{"formula": "ZrF4* + H* → ZrF3* + HF* on Al-terminated D0₂₃-ZrAl3(110)", "xc": "optB88-vdW//rev-vdW-DF2", "remark": "the same calculation in rev-vdW-DF2 missed its lab check; a lower minimum lies just before the saddle", "reaction barrier referenced to the separately adsorbed reactants [eV]": 3.22}
{"formula": "CH3CH2OH* + Cl* → CH3CH2O* + HCl* on Ru(0001) (5.9 Cl/nm² precoverage)", "case": "cell cross-section 1.02 nm^2", "xc": "RPBE//rev-vdW-DF2", "reaction barrier referenced to the separately adsorbed reactants [eV]": 2.15, "activation barrier for the back reaction starting from separately adsorbed products [eV]": 0.89, "ΔETS relative to the clean surface (gas-phase reference for both) [eV]": 0.79}
{"formula": "reaction Rh(MeCp)(chd)* + H* → Rh(chd)* + MeCpH* on Rh(211) precovered with 11.2 H per nm²", "case": "1.78 nm² cell, MeCpH: 1-methylcyclopentadiene, chd: 1,3-cyclohexadiene", "xc": "RPBE//rev-vdW-DF2", "remark": "an adsorbate's ring lies on the surface, and has nearly left its metal; the barrier may be too low, as DFT didn't follow the whole path; only an estimate, as no saddle converged", "reaction barrier referenced to the separately adsorbed reactants [eV]": 0.96}
{"formula": "reaction HfCl4* + SiH3* → HfCl3* + SiH3Cl* on Si-terminated HfSi(210) (axes b < c < a)", "xc": "rev-vdW-DF2", "remark": "this method missed its lab check", "reaction barrier referenced to the separately adsorbed reactants [eV]": 0.88}
{"formula": "reaction Al(N(CH3)2)3* + CuCl* → Al(N(CH3)2)3Cl* + Cu* on Al/Cu-terminated θ-CuAl2(101)", "xc": "r²SCAN+rVV10//rev-vdW-DF2", "remark": "the same calculation in rev-vdW-DF2 missed its lab check; the surface itself rearranges", "reaction barrier referenced to the separately adsorbed reactants [eV]": 1.35}
{"formula": "surface reaction SiH4* + Cl* → SiH3* + HCl* on an Si/Ti-terminated C54-TiSi2(131) slab in the a < b < c axis setting", "xc": "RPBE//rev-vdW-DF2", "remark": "the path's real top is probably higher; probably too high; only an estimate, as no saddle converged; a reactant or product has no intact minimum", "reaction barrier referenced to the separately adsorbed reactants [eV]": 1.82}
{"formula": "HfNF3* + H* -> HfNF2* + HF* on Hf/N-terminated HfN (100)", "xc": "RPBE//rev-vdW-DF2", "remark": "a much lower path may exist; the saddle is mainly another motion than the bond's breaking; a reactant or product has no intact minimum", "reaction barrier referenced to the separately adsorbed reactants [eV]": 3.08}
{"formula": "the reaction MoCl5* + Al* → MoCl4* + AlCl* on Mo(110) precovered with 14.3 Al per nm²", "case": "1.12 nm² cell", "xc": "r²SCAN+rVV10//rev-vdW-DF2", "remark": "the same calculation in rev-vdW-DF2 missed its lab check on clean surfaces' barriers; it may split as it lands; a lower path, on which other bonds change too, may exist", "reaction barrier referenced to the separately adsorbed reactants [eV]": 1.00}
{"formula": "reaction MoH* + H* → Mo* + H2* on Mo/Si-terminated tetragonal MoSi2(110)", "xc": "rev-vdW-DF2", "remark": "this method missed its lab check", "reaction barrier referenced to the separately adsorbed reactants [eV]": 0.38}
{"formula": "reaction AlCl3* + NiCl2* → AlCl4* + NiCl* on the Al-terminated Ni2Al3(10-11) surface", "xc": "RPBE//rev-vdW-DF2", "reaction barrier referenced to the separately adsorbed reactants [eV]": 1.33}
{"formula": "N2H4* + F* → NH2NH* + HF* on Ir(111) (7.8 F/nm² precoverage)", "case": "cell cross-section 1.03 nm^2", "xc": "optB88-vdW//rev-vdW-DF2", "remark": "the same calculation in rev-vdW-DF2 missed its lab check on clean surfaces' barriers; a lower minimum lies just before the saddle", "reaction barrier referenced to the separately adsorbed reactants [eV]": 0.65}
{"formula": "reaction Cu(P(CH3)3)(Cp)* + H* → Cu(P(CH3)3)* + CpH* on Al/Cu-terminated η2-CuAl(001) (axes b < c < a)", "xc": "RPBE//rev-vdW-DF2", "remark": "the saddle is only one stage's, and another may be higher; DFT didn't follow the whole path", "reaction barrier referenced to the separately adsorbed reactants [eV]": 0.60}
{"formula": "surface step NH3* + I* → NH2* + HI* on the Ni/Si-terminated (010) surface of NiSi, indexed with axes b < a < c", "xc": "optB88-vdW//rev-vdW-DF2", "remark": "the same calculation in rev-vdW-DF2 missed its lab check", "reaction barrier referenced to the separately adsorbed reactants [eV]": 1.50}
{"formula": "reaction AlI3* + NiCl2* → AlClI3* + NiCl* on the Al-terminated NiAl(100) surface", "xc": "r²SCAN+rVV10//rev-vdW-DF2", "remark": "the same calculation in rev-vdW-DF2 missed its lab check; close to its periodic image, so may depend on the cell's size; further bonds break past the saddle", "reaction barrier referenced to the separately adsorbed reactants [eV]": 0.47}
{"formula": "TaI5* + Si* → TaI4* + SiI* step on Si-terminated TaSi2(10-12) bearing a Si precoverage of 11.8 atoms per nm²", "case": "cell cross-section 1.53 nm^2", "xc": "r²SCAN+rVV10//rev-vdW-DF2", "remark": "the same calculation in rev-vdW-DF2 missed its lab check on clean surfaces' barriers; an adsorbed state may be short-lived; the surface itself rearranges; the barrier may be too high, as the path starts above the reactants' lowest state", "reaction barrier referenced to the separately adsorbed reactants [eV]": 1.08}